Ni1 O6 Pt1 Sn1 (P42nm) was studied in r2SCAN+U, where its formation energy per atom equals -1.1 eV per atom. Co2 Li1 O10 P3 (P21/m) was studied in r2SCAN+U, where its mean Bader effective charge Q_B of Li equals 0.92 e, its mean Bader effective charge Q_B of Co equals 1.51 e, its mean Bader effective charge Q_B of P equals 3.88 e and its mean Bader effective charge Q_B of O equals -1.56 e. Within r2SCAN, Ca2 Ni3 Pt1 Sn4 (P-4m2) is found to have a reflectivity for light of wavelength 450 nm of 42 %, a reflectivity for light of wavelength 550 nm of 51 %, a reflectivity for light of wavelength 633 nm of 61 % and a reflectivity for light of wavelength 650 nm of 62 %. YPd2GeSi (P4/nmm) was studied in r2SCAN, where its Y-site V_zz equals 3.57 ×10²¹ V/m², its Y quadrupolar asymmetry parameter η_Q equals 0.00, its Ge-site V_zz equals -8.44 ×10²¹ V/m², its Ge quadrupolar asymmetry parameter η_Q equals 0.00, its absolute value of eQV_zz/h at the germanium nucleus equals 40.0 MHz and its highest pure quadrupole resonance frequency of germanium equals 6.67 MHz. Within r2SCAN+rVV10, Ba5La3Te8 (R-3m) is found to have an electron occupation of the 5p subshell per barium atom of 6.0, a normalized first moment of the occupied Ba 5p projected density of states about E_F of -14.59 eV, an electron occupation of the 5d subshell per lanthanum atom of 2.1, an electron occupation of the 4f subshell per lanthanum atom of 0.2, a normalized first moment of the occupied La 4f projected density of states about E_F of -2.56 eV and an electron occupation of the 5s subshell per tellurium atom of 1.8. Within r2SCAN+U, KNpF4 (Cmmm) is found to have a mean Bader effective charge Q_B of K of 0.90 e, a mean Bader effective charge Q_B of Np of 2.37 e and a mean Bader effective charge Q_B of F of -0.82 e. Co19 P12 Zr5 (P-62m) was studied in r2SCAN, where its electron occupation of the 4d subshell per zirconium atom equals 3.2, its normalized first moment of the occupied Zr 4d projected density of states about E_F equals -3.15 eV, its electron occupation of the 3d subshell per cobalt atom equals 7.9, its normalized first moment of the occupied Co 3d projected density of states about E_F equals -2.36 eV, its electron occupation of the 3p subshell per phosphorus atom equals 3.7 and its normalized first moment of the occupied P 3p projected density of states about E_F equals -5.57 eV. Within r2SCAN, Ga1 Ir2 Ti8 (C2/m) is found to have a D(E_F) of 0.65 per eV per atom. Cs4 F19 H2 Hf3 Na1 (P21/m) was studied in r2SCAN + spin-orbit coupling, where its spin splitting ΔE_VB equals 0.00 meV, its linear spin-splitting coefficient for holes equals 0.00 eV Å, its CB spin splitting equals 0.00 meV and its CB spin-splitting coefficient α equals 0.00 eV Å. Within r2SCAN+rVV10, Co1 Np1 Rb1 S3 (P21/m) is found to have an energy offset ΔE to the next same-spin valence band of 0.15 eV. Within r2SCAN, Pd4Pt5Zn4 (I4/m) is found to have a bulk modulus K of 198 GPa. CeYbSe3 (Cmcm) was studied in r2SCAN+rVV10, where its shortest Yb–Se bond length equals 2.74 Å and its shortest Ce–Se bond length equals 2.89 Å.